| Formula | System | Theory | Remark | Hf 4f7/2 core-level shift with respect to the substrate line [eV] | Initial-state contribution to the substrate-referenced hafnium 4f7/2 binding-energy shift [eV] | Relaxation contribution to the Hf 4f7/2 chemical shift with respect to the substrate peak [eV] |
|---|---|---|---|---|---|---|
| hydroxylated ($\bar{1}$11) surface of monoclinic HfO$_2$ (2.3 terminal OH/nm², 2.3 bridging OH/nm², 2.3 H$_2$O/nm²) | surface Hf atom (bonded to 6 O, and to C of the adsorbate; 2.0 Å below the adsorbate-free surface's top heavy atom) beside intact adsorbed hexafluoroacetylacetone (enol), surface coverage 0.76 nm⁻² | r2SCAN ΔSCF on r2SCAN+rVV10 geometries | its lab check passed, but had no case like this; at best metastable, as a reacted form is lower; a bond of the surface opens; less sure for a transition metal in a compound | 0.09 | 0.13 | -0.04 |